PBEsol+DMFT predicts that C2Ga2MnV3 (P3m1, trigonal) has a max. long-lived d moment (PM state) of 1.588 μB and a largest instantaneous d-shell magnetic moment of 2.445 μB. PBEsol+DMFT gives Pd substituting for Cu in T′-La2CuO4 (I4/mmm) (1 in 5) a max. long-lived d moment (PM state) of 0.728 μB and a largest instantaneous d-shell magnetic moment of 0.911 μB. PBEsol+DMFT gives neutral carbon in an interstitial position (C_i) in GaHfMn4 (F-43m, cubic) (supercell size: 24 atoms) a max. long-lived d moment (PM state) of 1.345 μB and a largest instantaneous d-shell magnetic moment of 2.395 μB. PBEsol+DMFT predicts that niobium diselenide (Cmcm, orthorhombic) has a max. long-lived d moment (PM state) of 0.319 μB, a largest instantaneous d-shell magnetic moment of 1.720 μB and an effective mass enhancement of 1.235. PBEsol+DMFT predicts that C substituting for N (site 3 of 6) in Zr3Ti2NbN6 (P3m1) (16.7% C) has a max. long-lived d moment (PM state) of 0.093 μB and a largest instantaneous d-shell magnetic moment of 1.640 μB. PBEsol+DMFT gives substitutional antimony on the cobalt site (SbCo) in double perovskite CoO6Sr2Te (1 of 4 replaced) a max. long-lived d moment (PM state) of 2.859 μB and a largest instantaneous d-shell magnetic moment of 2.889 μB. PBEsol+DMFT predicts that Hf2FeCu (Fm-3m) has a max. long-lived d moment (PM state) of 0.433 μB, a largest instantaneous d-shell magnetic moment of 1.758 μB and an effective mass enhancement of 1.344. PBEsol+DMFT predicts that substitutional copper on the silver site (CuAg) in AgCrSe3Sr (P21/m, monoclinic) (1 of 4 replaced) has a max. long-lived d moment (PM state) of 3.257 μB and a largest instantaneous d-shell magnetic moment of 3.451 μB.